Calculated properties

HSE gives a sheet of SnCrTe3 a magnetization M of 0.6 μB/atom.